First-principles data

Compound & Case & Functional & Remark & Mean internuclear distance r of the bonds taking part in the stretch [Å] \\
\hline
Si(110) covered with hydrogen except at the reacting site & band of the antisymmetric Si-H stretch of SiH3 bonded to Ge (one mode per cell) at the reacting site after the step SiH4(g) → SiH3* + H* (at two bonded surface atoms (bare Ge and bare Ge)), in-plane cell area of 1.3 nm² & rev-vdW-DF2 & the product may have lower forms & 1.492 \\